Calculated properties

According to hybrid DFT (HSE06), SnSi2O6 (#21) has a calculated smallest direct gap of 5.130 eV.
According to hybrid DFT (HSE06), PbHfN2 (P3m1) has a calculated smallest direct gap of 1.810 eV.